DFT results

| formula | symmetry | case | theory | result |
|---|---|---|---|---|
| alpha-quartz SiO2 | P3221 | B on Si's site next to P on Si's site, charge +1, C1 symmetry | r2SCAN meta-GGA | ⟨d(P–O)⟩ over 4 O neighbors of the defect P 1.534 Å; ⟨d(B–O)⟩ over 3 O neighbors of the defect B 1.440 Å; total magnetic moment (spin contribution) 1 μB |
| zircon-type hafnium silicate | - | (P_Si–Al_Si) defect complex, charge 0, Cs symmetry | HSE06 at r²SCAN's lattice | ⟨d(P–O)⟩ over 4 O neighbors of the defect P 1.538 Å |
| bixbyite indium oxide | - | P_In center, charge +2, C2 symmetry | RPBE at r²SCAN's lattice | ⟨d(P–O)⟩ over 4 O neighbors of the defect P 1.588 Å |